Computed values

crystal & symmetry & system & method & remark & result \\
\hline
Cs₃Rb₃Au₂Te₂ & R3, #146 & - & PBE & - & formation energy -0.68 eV per atom \\
LiPbO(OH) & Pc, #7 & - & r2SCAN+rVV10 & - & computed band gap 3.25 eV \\
NiWN₂ & P6₃/mmc, #194 & spin polarisation off & r²SCAN & - & computed band gap 0.00 eV \\
RbPbThF₇ & P2₁/m, #11 & - & r²SCAN & - & density 6.25 g/cm³; energy above competing phases 44 meV/atom; cohesive energy 5.16 eV/atom \\
Fe₃VO₆ & P-1, #2 & - & r2SCAN+U & - & magnetic moment 0.00 μB per atom \\
Ti₈Co₁₆Ga₃Ge₄C₂ & R-3m, #166 & - & r²SCAN & - & density 7.85 g/cm³; energy above competing phases 123 meV/atom; cohesive energy 4.99 eV/atom; states at Fermi level 0.26 per eV per atom \\
Sr₂Mn₃As₂O₂ & I4/mmm, #139 & - & r2SCAN+rVV10 & - & density 5.54 g/cm³; energy above competing phases -54 meV/atom; cohesive energy 4.60 eV/atom; states at Fermi level 0.28 per eV per atom \\
MnPdAs & F-43m & - & a learned potential, which relaxed it where DFT didn't & - & volume, as a learned potential alone relaxes it 17.49 Å³ per atom; formation energy, as a learned potential alone relaxes it -0.375 eV per atom; energy above rivals, as a learned potential alone relaxes it 60 meV per atom \\
Na₁₃Ca₂U₂P₃ & P-3m1, #164 & - & r²SCAN & - & density 2.22 g/cm³; energy above competing phases 38 meV/atom; cohesive energy 2.37 eV/atom; states at Fermi level 0.45 per eV per atom \\
KDA (KH₂AsO₄) & I-42d, #122 & - & HSE06 & - & volume 13.2 Å³ per atom \\
BaMgZnAs₂ & I-4m2, #119 & - & r²SCAN & - & computed band gap 0.72 eV \\
TiRh₃ & P6₃/mmc, #194 & - & PBE & - & bulk modulus 229 GPa \\
CdB₂S₄ & I-4, #82 & - & PBE & - & density 3.58 g/cm³; cohesive energy 4.07 eV/atom \\
Li2Fe5S8 & P1 & - & r²SCAN & - & volume 20.4 Å³ per atom \\
BaReO₃N & P2₁/c, #14 & - & HSE06 & - & volume 18.2 Å³ per atom \\
NaLi(N₃)₂ & C2/m, #12 & spin polarisation off & r²SCAN & - & density 1.93 g/cm³; cohesive energy 4.06 eV/atom \\
CdSnS₂ & R-3m, #166 & - & r²SCAN & - & volume 22.5 Å³ per atom \\
Sr₂SeIBr & P2₁/m, #11 & - & PBE & - & volume 41.3 Å³ per atom \\
Ta₈W₃Re₅S₂ & P4mm, #99 & - & r2SCAN+rVV10 & - & formation energy -0.46 eV per atom \\
ThPt₂Ge₂ & P4/nmm, #129 & spin polarisation off & r²SCAN & - & density 13.38 g/cm³; cohesive energy 6.00 eV/atom; states at Fermi level 0.34 per eV per atom \\
GdB3O6 & C2/c & - & r²SCAN & the magnetic order is undecided & largest atomic moment 6.88 μB; magnetisation 0.83 T; lead of parallel spins over the best other order 0.0 meV per magnetic atom \\
AgMgVF6 & Imma & - & HSE06 & - & computed least direct gap 3.37 eV \\
ThUC₄ & P4/mmm, #123 & - & r²SCAN & - & magnetic moment 0.00 μB per atom \\
Gd2CuO4 & Cmce & U: 5, valence: 3 & r2SCAN+U, with Gd³⁺ and U = 5 eV & - & position of the highest filled 4f level by r2SCAN+U -5.2 eV; position of the lowest empty 4f level by r2SCAN+U 6.7 eV \\
MnPd₂Zn & P4/mmm, #123 & - & r²SCAN & - & shear modulus 66 GPa; Young's modulus 173 GPa \\
V₂MoRuP₄ & Pc, #7 & - & r²SCAN & - & formation energy -0.74 eV per atom \\
CsHgCl3 & I4/mcm & - & r2SCAN+rVV10 & - & density 4.85 g/cm³; energy above competing phases -8 meV/atom; cohesive energy 2.59 eV/atom \\
UAsP & P4/nmm, #129 & - & r²SCAN & - & energy given off in reacting with ice 0.98 eV per molecule \\
Li₅Mn₃F₁₂ & P1, #1 & - & r2SCAN+U & - & volume 10.6 Å³ per atom \\
YFe₂O₄ & R-3m, #166 & - & r²SCAN & - & volume 12.4 Å³ per atom \\
TaMnP & Pnma, #62 & - & r²SCAN & - & volume 13.2 Å³ per atom \\
ThMn₄P₂ & P4₂/mnm, #136 & - & r2SCAN+rVV10 & - & largest atomic moment 3.12 μB; magnetisation 0.00 T; size of the spin polarisation at Fermi level 0.0 %; lead of parallel spins over the best other order -99 meV per magnetic atom \\